DFT results

r2SCAN molecular dynamics run on initially bare Cu(111), after adding 9.1 Cl per nm², one impact of a neutral 25 eV Ar atom, incident along the normal, aimed at a point 0.1 Å from the middle of the widest gap between the top atoms, on a line that passes 0.09 Å from Cu 0.5 Å below the top and 1.39 Å from Cu 2.5 Å below the top, slab at 0 K, depths below the host's highest atom, negative above it (remark: one trajectory, not a mean) finished: projectile depth d(t = 46.6 fs) = -1.19 Å, projectile depth d(t = 62.5 fs) = -1.79 Å, projectile depth d(t = 79.1 fs) = -2.44 Å, projectile depth d(t = 95.2 fs) = -3.09 Å, projectile depth d(t = 111.1 fs) = -3.74 Å
ωB97M-V/SMD//B3LYP-D4 run on cleavage of the Si-N bond in Si(NH2)3-NHSiH3 (Si3N4 cluster model) by aqueous HF in the presence of HCl, microsolvated by 3 additional H2O, c(preassociated etchant) = 1 mol/L, associative path (remark: this method missed its lab check) finished: electronic energy of INT3 (adduct) relative to the separated reactants = -252.0 kJ mol⁻¹, Eel(TS4, H transfer) − Eel(separated reactants) = -206.2 kJ mol⁻¹, relative electronic energy of intermediate 4 (adduct, separated reactants = 0) = -212.2 kJ mol⁻¹, electronic energy of the fifth transition state relative to the separated reactants (H transfer) = -202.2 kJ/mol, relative electronic energy of adduct IM5 (separated reactants as zero) = -222.5 kJ mol⁻¹, electronic energy of the sixth transition state relative to the separated reactants (Si-N breaks) = -193.8 kJ/mol
ωB97X-D3(BJ) run on gaseous SeO2F2⁺, doublet, cation of: difluorodioxoselenium finished: q_Hirshfeld(Se) = 0.97 e, least positive Hirshfeld partial charge among the oxygen atoms = -0.11 e, maximum Hirshfeld partial charge among the O atoms = 0.10 e, Hirshfeld charge on each F atom = 0.02 e, Hirshfeld spin population ρ_spin(Se) = 0.03, lowest Hirshfeld spin population on a single O atom = 0.07
r2SCAN+rVV10//rev-vdW-DF2 run on Langmuir–Hinshelwood step acac(a) + H2O(a) → Hacac(a) + OH(a) over Mo(111), Hacac: acetylacetone (enol), acac: acetylacetonate (remark: the same calculation in rev-vdW-DF2 missed its lab check) finished: activation energy relative to the separately adsorbed reactants = 0.20 eV